Crystal & Symmetry & System & Theory & Result \\
\hline
ZrMgLi2O4 & I-4m2, #119 & - & an optimally tuned hybrid (PBE-based, with a spin-orbit correction) & computed excess of the least direct gap over the band gap, by the optimally tuned hybrid 0.22 eV \\
Sc5Gd3O12 & Ia-3d, #230 & - & PBEsol, at the ground state's structure & estimated depth of Ce³⁺'s 5d level below the conduction band 0.30 eV \\
Al3GaU2 & R-3m, #166 & (11-20) surface plane & DFT-r2SCAN & surface energy 1.46 J/m2 \\
Al6NiLa & P4/mmm, #123 & (113) surface plane, spin polarization neglected & DFT-r2SCAN & surface energy 1.33 J/m2 \\